First-principles data

cubic dititanium carbide | AM05 | density of states within about 0.4 eV of the Fermi level 0.533 states/eV per atom
Ag8Cu (space group No. 162), neutral Cu-on-Ag antisite (Cu_Ag) (next to 9 Ag and 3 Cu), 27-atom simulation cell | HSE (remark: doubtful) | density of states within about 0.4 eV of the Fermi level 0.271 states/eV per atom
BiCu2In2Sb (space group No. 115) | WC (remark: doubtful) | density of states within about 0.4 eV of the Fermi level 0.496 states/eV per atom
Co7Mo2Nb3W (space group No. 160) | r²SCAN (remark: doubtful: the average over energy may be far from the value at the Fermi level itself, and can even change the other way) | density of states within about 0.4 eV of the Fermi level 1.163 states/eV per atom
La2Mg2NSb2 (space group No. 139) | MS0 | density of states within about 0.4 eV of the Fermi level 0.336 states/eV per atom
Ba4O10Ru3 (space group No. 64), Fe replacing Ru (Fe_Ru) (site 1 of 2), substitution level 1/6 | r²SCAN | density of states within about 0.4 eV of the Fermi level 0.248 states/eV per atom | spin polarisation near the Fermi level -73.28 % | net spin moment of the cell 10 μB | largest spin moment on one atom 1.378 μB
NiScZn4 (space group No. 51) | HSE | density of states within about 0.4 eV of the Fermi level 0.384 states/eV per atom
NiAl2O4 (space group Fd-3m), Co substituting for Ni, 12.5% Co | GAM (remark: doubtful: the cells may differ in a second way, such as a distortion that only some of them made, so their differences needn't come from the stated change) | density of states within about 0.4 eV of the Fermi level 0.442 states/eV per atom